compound & symmetry & system & functional & remark & result \\
\hline
single Zn adatom on Si(100)-(2×1):H (1 H per Si dimer atom) & - & - & transition-state theory on rev-vdW-DF2 with r²SCAN+rVV10's prefactor & the same calculation in r2SCAN+rVV10 missed its lab check on barriers; only a scale, as the barrier is under 3 kT & site-to-site jump frequency per path along the easiest direction at 25 °C 9.3e+11 s⁻¹; site-to-site jump frequency per path along the easiest direction at 100 °C 1.5e+12 s⁻¹; site-to-site jump frequency per path along the easiest direction at 250 °C 2.5e+12 s⁻¹; site-to-site jump frequency per path along the easiest direction at 400 °C 3.4e+12 s⁻¹ \\
amorphous oxide of In and Zn in the atomic ratio 2:1 & - & Zn atom (bonded to 4 O; 3.72 Å from the defect) at an O vacancy with one H 3.7 Å away (charge -1; as H on metal; the missing O was bonded to 1 In and 2 Zn; the metals nearest to the vacant site are Zn at 1.7 Å, In at 1.8 Å, Zn at 1.8 Å, Zn at 3.0 Å and In at 3.4 Å) & HSE06 on r²SCAN geometries & such values missed their lab check; a learned potential made the glass; it may ionize in a larger cell; metals trap two of the electrons, and in HSE06 such forms are almost never as stable as charge +1 & electric quadrupole interaction constant C_Q(⁶⁷Zn) 20.2 MHz \\
2H-MoS2 & P63/mmc & F on S's site next to N on S's site, 2H polytype, at the measured lattice, charge 0, C3v symmetry, local vibrational mode: the 2nd highest of 3, 2-fold degenerate & r2SCAN meta-GGA & - & kinetic energy distribution (KED) fraction for the N atom in the defect 0.92; squared amplitude of the normalized mass-weighted eigenvector on a Mo atom 1.97 Å from the defect N, largest of 3 such values 0.02; fraction of the mode's kinetic energy on a Mo atom 1.97 Å from the defect's N atom (2nd largest fraction among 3 such atoms) 0.02; fraction of the mode's kinetic energy on a Mo atom 1.97 Å from the defect's N atom (3rd largest fraction among 3 such atoms) 0.02 \\
amorphous phase of In-Ga-Zn-O with 3:2:1 cation stoichiometry & - & Zn atom (neighbours O at 2.01, 2.02, 2.04, 2.15 and 2.22 Å; nearest metal Ga at 2.96 Å; 3.84 Å from the defect) at an O vacancy (charge +2; the missing O was bonded to 1 In and 2 Ga; nearest metals Ga at 1.7 Å, In at 2.3 Å, Ga at 2.9 Å, Ga at 3.0 Å and In at 3.5 Å) & LAK on r²SCAN geometries & such values missed their lab check; a learned potential made the glass & electric quadrupole interaction constant C_Q(⁶⁷Zn) 19.7 MHz; asymmetry ηQ of the quadrupole coupling tensor 0.79 \\
monoclinic HfO2 & - & F–Ti defect pair (F_i–Ti_Hf), charge -2, spin 1/2, about C1 symmetry, nucleus: O with 1 Ti at 1.97 Å and 2 Hf at 2.05 to 2.08 Å, 1.97 Å from the atom with the most spin & HSE06 hybrid DFT & - & ¹⁷O Fermi contact term 3.60 MHz; electron–nuclear dipolar coupling constant T for ¹⁷O (A∥ = A_iso + 2T) -0.54 MHz; ¹⁷O NQCC -1.29 MHz; asymmetry of the EFG tensor 0.63; net spin within the atom's Voronoi cell -0.002 electrons; s contribution to the site's PAW-sphere spin magnetisation -0.001 electrons \\
Cu solute at the Σ5(210)[001] STGB in bcc W & - & solute swapped for a W atom 1.0 Å from the plane of the boundary, one per 0.90 nm² of boundary area & r2SCAN meta-GGA & this method missed its lab check & solute segregation energy, referenced to a substitutional site in bulk W (negative values favour segregation) -0.96 eV \\
In/Lu co-substituted AlN in the layered hexagonal phase, kept flat, with cation-site fractions of 4.17% and 4.17%, respectively & - & fully relaxed, single Al44In2Lu2N48 SQS & DFT-LDA & not checked against measurements & unit-cell dimension a 3.318 Å; cell length c 4.182 Å \\
α-In2Se3-type monolayer Al2SeTe2 (Te-Al-Se-Al-Te, bottom to top) & - & 6-fold metals, middle anion centred, AbCaB, polar-phase lattice parameters & r2SCAN meta-GGA & not checked against measurements & energy relative to the polar form 668.22 meV per 5-atom cell \\
clean monoclinic ZrO2(-111) slab & - & surface O atom (bonded to 3 Zr, and to Ti of the adsorbate; 1.1 Å below the adsorbate-free surface's top heavy atom) beside reacted Ti(OiPr)4 (split into C9H21O3Ti (on O and Zr) and C3H7O (on Zr)), surface coverage 0.56 nm⁻² & r²SCAN on r²SCAN+rVV10 geometries & other products may be lower & O Bader charge (ground state) -1.33 e; Bader atomic charge q(O) in the core-hole final state, hole charge counted -0.83 e \\
tetragonal SrTiO3 & I4/mcm & Mn on the Ti site, M_tot = 4 μ_B at q = -1, M_tot = 5 μ_B at q = -2 & HISS & depends on the cell's size; may include a distortion of the host itself; such values missed their lab check & Franck–Condon shift dFC in charge state -1, from the geometry of charge state -2 1.46 eV; dimensionless Huang–Rhys coupling constant S for the defect relaxing in charge state -1 from its charge -2 geometry 40; ħω_eff, charge state q = -1, along the -1/-2 configuration coordinate 31 meV; Franck–Condon shift dFC in charge state -2, from the geometry of charge state -1 1.52 eV; dimensionless Huang–Rhys coupling constant S for the defect relaxing in charge state -2 from its charge -1 geometry 42; ħω_eff, charge state q = -2, along the -1/-2 configuration coordinate 31 meV \\
the reaction Ta(CH3)3(NH3)Cl2* → Ta(CH3)3(NH2)Cl2* + H* on N-terminated ε-TaN(10-11) & - & - & rev-vdW-DF2 & this method puts whole depositions too far uphill; a bond is so stretched that an adsorbate may be little more than its pieces; a pose with a barely broken bond is lower & ΔrE for separately adsorbed species -0.49 eV \\
MeOH adsorbed on Ge(100)-(2×1), with one SH and one H on each dimer, and every SH on the same side of the row & - & adsorbed without dissociation, 0.78/nm² & r²SCAN+rVV10 & - & surface deformation energy 0.04 eV; molecular deformation energy on adsorption 0.01 eV; E_int between the deformed adsorbate and surface -0.59 eV; change in nonlocal dispersion energy on adsorption -0.17 eV; change in zero-point vibrational energy on adsorption 0.04 eV; highest harmonic vibrational frequency of the adsorbate 3520 cm-1 \\
(0001) surface of ruthenium with every fcc hollow occupied by one hydrogen atom & - & I atom (in a molecule with no bond to the surface; bonded to Hf; one of 4 alike) of intact adsorbed HfI4, surface coverage 0.99 nm⁻² & r²SCAN ΔSCF on r²SCAN+rVV10 geometries & not checked against measurements & I 3d5/2 BE shift, initial-state part (adsorbate-free surface WF added, reference: I bonded to Hf in gas-phase HfI4) 0.11 eV \\
cubic diamond (C) & - & substitutional Na impurity, charge -1, spin 1, about C2v symmetry, nucleus: C with 4 C at 1.52 to 1.55 Å, 2.24 Å from the atom with the most spin, mean of 2 alike & r²SCAN on HSE06 geometries & - & net spin within the atom's Voronoi cell 0.040 electrons \\
one Hf atom on free-standing monolayer 1H-TaS2 with O in place of one S of the upper face & - & - & rev-vdW-DF2 & not checked against measurements & energy barrier for penetration through the sheet from above, measured from the landing site 3.30 eV; permeation barrier through the sheet from the lower side, relative to the adsorption site where the atom lands 2.84 eV \\
(0001) surface of β-Si3N4 covered with NH2 (6.0 nm⁻²) and NH (6.0 nm⁻²) & - & reaction N-SiHCl2* + NH2 → N-SiCl2* + NH3 (hydrogen abstraction by a radical; following N-H* + SiHCl3 → N-SiHCl2* + HCl; the grafted Si is bonded to one NH of the surface), 1.50 nm² supercell & HSE06-D3(BJ)//r²SCAN+rVV10 & - & E_LUMO − E_vac of the slab after reaction, with any gaseous byproduct removed -2.96 eV \\
8-formula-unit perovskite CaTiO3 supercell with 1 K for Ca and 1 Nb for Ti & - & single SQS, zero stress, space group P1, pseudocubic axes with a ≤ b ≤ c & PBEsol on r²SCAN+rVV10 geometries & not checked against measurements & ⟨Z*aa⟩ of O -3.13 e; mean Born charge of oxygen in the b direction -3.06 e; mean O Born charge Z* parallel to the c axis -3.08 e \\
gaseous CrCp(CO)2(NO) & - & name: dicarbonyl(cyclopentadienyl)(nitrosyl)chromium & ωB97M-V//ωB97X-D3(BJ) & not checked against measurements; the double hybrid and the other functionals disagree; spin-contaminated & vertical IE 7.48 eV; adiabatic ionization potential 7.04 eV; adiabatic electron affinity EA_ad 0.78 eV \\
Σ3 (112)[1-10] symmetric tilt CSL boundary in CsCl-type IrAl with Al substituted by Mo & - & solute swapped for an Al atom 1.3 Å from the plane of the boundary, one per 0.88 nm² of boundary area & r2SCAN meta-GGA & not checked against measurements & segregation energy relative to a substitutional site in bulk IrAl (negative = favorable segregation) -0.65 eV \\
zinc-blende BP & F-43m & Au on B's site & r²SCAN with HSE06 band edges & spin-orbit coupling matters here, and is left out; less sure for a partly filled d or f shell & trap level Et − Ev (+/0) 0.69 eV; donor ionization energy (+/0) 1.27 eV; acceptor ionization energy (0/-) 1.29 eV; trap depth Ec − Et (0/-) 0.67 eV \\
adsorbate-free Rh(111) & - & band of the rock of CH3 bonded to In (the 2nd highest in wavenumber of 3 such; one mode per cell) at the reacting site after the step InMe3 → InMe2* + Me*, cell area 1.0 nm² & rev-vdW-DF2 & not checked against measurements; the product may have lower forms & IR intensity per cell with the field normal to the surface 0.0 km/mol \\
the reaction Al(C2H5)3* → Al(C2H5)2* + C2H5* on Al/Ni-terminated NiAl(110) precovered with 1.2 iPr-dad per nm² & - & 1.64 nm² cell, iPr-dad: 1,4-diisopropyl-1,4-diazabutadiene & harmonic transition-state theory on RPBE//rev-vdW-DF2 & no saddle, and the path may rise further; may be too fast, as any rise to the separated fragments isn't counted; the reactant is unbound in this method, so this means little & decadic logarithm of the forward rate coefficient in s⁻¹ at 200 °C 13.0; decadic logarithm of the forward rate coefficient in s⁻¹ at 300 °C 13.1; decadic logarithm of the forward rate coefficient in s⁻¹ at 400 °C 13.1 \\
MnCl2 surface with (10-14) orientation & - & reaction Mn(SCH3)* + Cl* + CH3SH(g) → Mn(SCH3)2* + HCl(g) at a top Mn atom (originally bonded to 5 Cl), 1.58 nm² surface cell & rev-vdW-DF2//r²SCAN+rVV10 & not checked against measurements & reaction energy of the ligand's uptake 0.34 eV \\
polar orthorhombic ZrO2 (space group Pca2_1) with 6.25% of the cations replaced by La and 6.25% by Nb & - & polar-phase (001) in-plane lattice, ε∥ = -2%, this phase in its lowest-energy epitaxial orientation, single quasirandom Zr28La2Nb2O64 supercell & DFT-LDA & not checked against measurements & energy relative to the polar orthorhombic Pca2_1 film -22.9 meV per formula unit \\
ZrSi2 & Cmcm & randomly distributed C_Si substitutional defects, Si-site fraction 9%, overall site fraction 5.9/100 & DFT (PBEsol) & - & density of states at the Fermi level 0.26 states/(eV atom) \\
PtSSe/ZrS2 heterobilayer (top/bottom) in AbC/CaB stacking, upper layer S-Pt-Se bottom to top & - & stacking written from the bottom layer up, anion sites capitalized, lattice mismatch fully accommodated by strain & HSE06-D3(BJ) on r²SCAN+rVV10 geometries & not checked against measurements; sensitive to the layer spacing, which this method didn't relax & bilayer energy minus that of the AbC AbC stacking sequence 155.37 meV per unit cell \\
4H-SiC & P63mc & complex formed by the C self-interstitial and vanadium on the Si site, 4H polytype, charge +1, C3v symmetry, local vibrational mode: the only one, mainly a stretch of C-C & HSE06 at r²SCAN's lattice & the ground state's spin is unsure & mode frequency (harmonic) 1627 cm-1 \\
rutile SnO2 & P42/mnm & Zn–F defect pair (Zn_Sn–F_O), charge 0, spin 1/2, about Cs symmetry, nucleus: Zn with 4 O at 1.97 to 2.08 Å, part of the defect, 2.3 Å from the atom with the most spin & HSE06 hybrid DFT & the isotropic part lacks core polarization & ⁶⁷Zn principal hyperfine coupling constant (smallest in magnitude) -4.23 MHz; middle ⁶⁷Zn A-tensor principal value (ordered by magnitude) -4.64 MHz; ⁶⁷Zn principal hyperfine coupling constant (largest in magnitude) -4.98 MHz \\
P42/nmc tetragonal Hf0.5Zr0.5O2 containing 3.12% magnesium and 6.25% tantalum on the metal sites & - & fully relaxed, single Zr15Hf14Ta2MgO64 SQS & DFT (PBEsol) & not checked against measurements; the tetragonal cell is distorted, and is tetragonal only on average & computed Eg (counting any defect levels) 3.82 eV \\
HBr* dissociation to Br* + H* on Si-terminated tetragonal MoSi2(112) at a preadsorbed Br density of 6.5 nm⁻² & - & surface cell area 1.24 nm² & harmonic transition-state theory on r²SCAN+rVV10//rev-vdW-DF2 & the same calculation in rev-vdW-DF2 missed its lab check on clean surfaces' barriers; the layer has a lower arrangement that the search missed; the surface itself rearranges & log10(sr) at 300 °C, with sr the reactive sticking coefficient without blocking by the layer -2.4 \\
amorphous Ga-Zn oxide (Ga:Zn = 5:1) & - & Zn atom (bonded to 4 O; 2.95 Å from the defect) at interstitial H (charge -1; as a hydroxyl; nearest metals Ga at 2.3 Å, Ga at 2.3 Å, Zn at 3.0 Å, Ga at 3.0 Å and Ga at 3.1 Å) & r2SCAN meta-GGA & such values missed their lab check; a learned potential made the glass; the structure isn't a minimum in HSE06; metals trap two of the electrons & electric quadrupole interaction constant C_Q(⁶⁷Zn) 23.5 MHz; asymmetry ηQ of the quadrupole coupling tensor 0.15 \\
V_Ga near the Al2SiO5/(0001)-oriented GaN interface & - & 6.1 Å into the GaN from interface 1 (Ga-face (0001) GaN against Al2SiO5), site bonded to 4 N & HSE06 hybrid DFT & one site in one model; a metastable level; the defect moves or rebonds away from this site; a broken-symmetry spin state; this method missed its lab check & +2/+1 CTL relative to the GaN VBM 0.97 eV; conduction band minimum of GaN minus the (+2/+1) charge transition level 2.24 eV; thermodynamic transition level ε(+2/+1) relative to the valence band maximum of amorphous Al2SiO5 1.75 eV; thermodynamic transition level (+2/+1), energy below the conduction band minimum of amorphous Al2SiO5 3.96 eV \\